DFT results

When Bi$_2$SrO$_4$ [R$\bar{3}$m, No. 166] is calculated with HSE06+D3, the electronic contribution to the dielectric constant is 4.31, the lowest optical phonon frequency at Γ is 43 cm-1 and the highest Γ-point phonon frequency including LO–TO splitting is 718 cm-1.
When a Be$_4$CdTe$_5$(102) slab [P$\bar{4}$m2, No. 115] is calculated with r²SCAN+rVV10 (remark: may be polar), the surface formation energy is 0.58 J/m2.
When NbTaLa$_2$O$_8$ [Cm, No. 8] is calculated with DFT (r2SCAN), the volume per atom is 13.7 Å^3/atom.
We ran DFT-LDA on Sn$_3$Ac [Pm$\bar{3}$m, No. 221] and found that its theoretical band gap E$_g$ is 0.00 eV.
When Ti$_3$O [R$\bar{3}$c, No. 167] is calculated with DFT (r2SCAN), the net spin moment is 0.00 μB per atom.
When CrBe$_{19}$O$_{20}$ [P$\bar{4}$m2, No. 115] is calculated with PBEsol+U, on the structure from r²SCAN+U, of the electrons alone, at long wavelengths, the optical anisotropy Δn is 0.064 and the index of refraction is 1.852.
We ran DFT (r2SCAN) on Ga$_4$Sm$_9$ [I4/m, No. 87] and found that its electron-phonon resistivity at 300 K is 223.1 micro-ohm cm.
We ran r²SCAN+rVV10 on an Au$_2$Cs(015) slab [Immm, No. 71] and found that its surface formation energy is 0.43 J/m2.
We ran DFT (r2SCAN) on the (12-31) surface of Zr3NiRuRhIn3 [P-6] (no spin) and found that its surface formation energy is 1.62 J/m2.
When Ba4CrHfMo2O12 [R-3m] (double counting: following, bands: r2scan, kelvin: 600) is calculated with r²SCAN+DMFT at 600 K, paramagnetic, with an assumed rate for phonons, the DMFT-calculated specific electrical resistance at 600 K is 603 micro-ohm cm and the thermopower at 600 K from DMFT is -14 uV/K.
When GdRuZnB6 [Pbam] is calculated with DFT (r2SCAN) (remark: the magnetic order is undecided), the net spin moment is 0.00 μB per atom.
When Heusler alloy TiRu$_2$Ge is calculated with r²SCAN+rVV10, the G is 137 GPa and the Young modulus is 349 GPa.
We ran DFT (r2SCAN) on GaAl(H2S)BrCl5·H2O [P1] and found that its net spin moment is 0.00 μB per atom.
We ran DFT (r2SCAN) on Sr$_3$BaCs$_4$As$_4$O$_{12}$ [P3, No. 143] and found that its density is 4.67 g cm⁻³, its energy above the convex hull of competing phases is -13 meV per atom and its cohesive energy E$_c$ is 4.52 eV per atom.
We ran DFT (r2SCAN) on a HfEr$_2$S$_5$(100) slab [C2/m, No. 12] (remark: 4f levels left out) and found that its E$_{vac}$ − E$_{VBM}$ is 6.36 eV.
When MoNbO$_4$ [I4$_1$md, No. 109] is calculated with r²SCAN+U, with HSE06's ε∞, the highest Γ-point phonon frequency including LO–TO splitting is 786 cm-1.